Simulation summary

PdNiSi2 (space group P21) (biaxial ε∥ = -1%, (010) plane) was studied in DFT-PBE, where its cell parameter a equals 4.486 Å, its b equals 5.002 Å, its lattice parameter c equals 4.654 Å, its crystal density equals 7.042 g cm⁻³, its average nearest-neighbour interatomic distance equals 2.416 Å and its smallest first-neighbour distance of palladium equals 2.435 Å.